[r2SCAN+rVV10] monoclinic V2O11S2 (C2): formation energy = -1.86 eV per atom
[DFT (r2SCAN)] trigonal Th2O2S (P-3m1): bulk modulus B = 152 GPa
[DFT (r2SCAN)] triclinic Nb5Hf2C5 (P-1), neutral vacant carbon site, C-rich conditions: E_form = 2.22 eV
[HSE06+D3] trigonal Sn3Ca2SrTe6 (P-3m1): calculated Eg (direct) = 1.47 eV, calculated Eg (with SOC) = 1.28 eV, ρ = 5.64 g cm⁻³, decomposition energy (negative if stable) = 60 meV/atom
[hybrid DFT (HSE06)] hexagonal Be4Si3BC3N (P6_3mc): calculated band gap Eg = 1.61 eV
[DFT (r2SCAN)] monoclinic Mo7Hf (C2/m): minimum directional plasma frequency = 5.78 eV, maximum plasma frequency over all directions = 6.56 eV, a-axis plasma energy ħω_p = 6.55 eV, ωp,b = 5.78 eV, plasma energy along the c direction = 6.20 eV, square root of the Fermi-surface average of v_F² = 7.36 10⁵ m/s
[DFT (r2SCAN)] orthorhombic BeZnSe2(110) slab (Pmn2_1): surface energy σ = 0.39 J/m^2
[DFT (r2SCAN)] luzonite-type Ga3InN4 (remark: no self-trapped carrier was found): energy gain upon hole self-trapping = 0.00 eV
[DFT (r2SCAN)] CoPt2 (I4/mmm), neutral Co vacancy: M_tot(with vacancy) − M_tot(pristine) = -2.27 μ_B
[r2SCAN+rVV10] Dy3CdO2(BH4)2Br4F (P3): electron effective mass for density of states calculations = 0.82 m_0, hole density-of-states effective mass = 5.64 m_0, minimum CB to CB+1 separation ΔE_min around the CBM = 0.72 eV, lightest principal electron mass = 0.40 m_0, energy separation to the next conduction band at the CBM = 0.77 eV, hole effective mass in the lightest direction = 1.79 m_0
[DFT (r2SCAN)] rhombohedral AgThAsO (R-3m): ρ = 9.08 g cm⁻³, decomposition energy (negative if stable) = 119 meV/atom, crystal binding energy relative to isolated atoms = 5.54 eV per atom
[DFT (r2SCAN)] LiGdGeSiN4 (I-4), (102) surface: surface energy σ = 1.83 J/m^2
[DFT-PBEsol] hexagonal Zr8B5AsN4 (P6_3/mmc): magnetic moment = 0.00 μB/atom
[r2SCAN+rVV10] monoclinic SnCs2Te4 (C2/m): ρ = 4.72 g cm⁻³, crystal binding energy relative to isolated atoms = 2.89 eV per atom; vs lab value: SnCs2Te4 (orthorhombic): density = 5.04 g/cm³ (single crystal, calculated from lattice parameters, X-ray)
[DFT (r2SCAN)] cubic Au2TmEr (Fm-3m): r2SCAN electron-phonon resistivity at 300 K in the lowest-resistivity direction = 23.75 μΩ-cm, r2SCAN electrical resistivity anisotropy ratio (max/min) = 1.00, r2SCAN electron-phonon resistivity at 77 K in the Ziman approximation = 5.63 μΩ-cm, phonon-limited temperature coefficient of resistivity α (r2SCAN, 300 K) = 0.337 % per K, Drude momentum relaxation time at T = 300 K calculated with r²SCAN = 6.2 fs, r2SCAN plasma frequency = 5.78 eV
[RPBE] orthorhombic InNiCu2(010) slab (Pmmn), slab: large: DFT-RPBE adsorption energy E_ads of H = -0.33 eV, DFT-RPBE adsorption energy E_ads of S = -1.23 eV, difference in energy of adsorption (H minus S) at the GGA-RPBE level = 0.90 eV
[DFT (r2SCAN)] Sc5Zr5N4 (P-3m1), (10-16) surface: surface energy σ = 1.48 J/m^2
[r2SCAN+rVV10] NaPaO3 (P4/nmm): formation energy = -3.28 eV per atom
[hybrid DFT (HSE06)] orthorhombic HfMgKF7 (Cmcm): calculated band gap Eg = 9.11 eV
[DFT (r2SCAN)] orthorhombic Hf3Si2As4 (Pmmn): formation energy = -0.79 eV per atom
[a learned potential, on slabs that it relaxed and DFT didn't] tetragonal Al8Fe4Zr (I4/mmm), face: (0 0 1): weighted surface energy ⟨γ⟩ from the Wulff construction (slabs optimised with an ML potential, not with DFT) = 2.07 J/m^2, fractional contribution of the dominant facet family to the Wulff surface area, using MLFF-relaxed rather than DFT-relaxed slabs = 30 %, equilibrium morphology flatness from MLFF-optimised slabs without DFT re-optimisation = 1, Wulff shape elongation (MLIP-relaxed slabs, no DFT relaxation) = 1, ECS sphericity from MLFF-relaxed slabs without DFT relaxation = 0.96, area fraction of {001} facets in the Wulff shape (MLIP-relaxed slabs, no DFT relaxation) = 2 %
[DFT (r2SCAN)] orthorhombic Ta8BaSe5 (Cmmm): ρ = 10.96 g cm⁻³, decomposition energy (negative if stable) = 60 meV/atom, crystal binding energy relative to isolated atoms = 6.33 eV per atom, total DOS at the Fermi energy = 0.55 per eV per atom
[DFT (r2SCAN)] cubic Rh3RuNb4Ge4 (P-43m): magnetic moment = 0.00 μB/atom
[DFT (r2SCAN)] orthorhombic Na2SbAsO6 (Imma): calculated band gap Eg = 1.97 eV
[HSE06+D3] triclinic HgAgI2 (P-1): magnetic moment = 0.00 μB/atom
[r2SCAN+rVV10] orthorhombic Y3Si4 (Cmcm): mean atomic volume = 20.4 Å3/atom
[DFT (r2SCAN)] MgAl2SiN4 (Pc): ρ = 3.22 g cm⁻³, decomposition energy (negative if stable) = 27 meV/atom, crystal binding energy relative to isolated atoms = 5.57 eV per atom
[DFT (r2SCAN)] monoclinic Al3LiNa6Ge2O12 (P2/m): magnetic moment = 0.00 μB/atom
[hybrid DFT (HSE06)] pucherite (bismuth vanadium tetraoxide): calculated Eg (direct) = 3.73 eV, calculated Eg (with SOC) = 3.49 eV
[DFT (r2SCAN)] cubic Zn3Pd4Ti (Im-3m): formation energy = -0.53 eV per atom
[DFT (r2SCAN)] NbFeSi2 (Pbam): mean energy for a set of vacant lattice sites = 1.47 eV
[DFT (r2SCAN)] ScInB (P-3m1): formation energy = -0.55 eV per atom